Task: estimate the LDA result for ZnSnAs2 [P-4m2].
Answer: ΔEf -0.09 eV/atom
Experimentally, ZnSnAs2 (I-42d) has a formation enthalpy of -58.6 kJ/mol.

Q: What does PBE give for Ti4LiNaO8 [F-43m]?
A: The ΔEf is -2.81 eV/atom.

Task: estimate the PBE result for NiCo3Si4 [R3] (remark: doubtful: it includes the strain energy of another functional's geometry).
Answer: ΔEf -0.54 eV/atom

Q: What does PBEsol give for ZrTiCa2O6 [P4/mcc]?
A: The ΔEf is -3.25 eV/atom.